Simulation summary

RbLiF2 (C2/c), (001) face, film thickness 3.9 Å by PBEsol → E_vac − E_CBM 1.0 eV
SnSSe (P3m1), sheet, 1 layer by PBE0@PBE (remark: doubtful) → E_vac − E_CBM 4.9 eV
Cd2SnO4 (Pbam), (010) surface, 9.9 Å film by PBEsol → E_vac − E_CBM 5.3 eV
Si2N2O (Cmc21), (010) surface, 8.3 Å film by PBE → E_vac − E_CBM 3.6 eV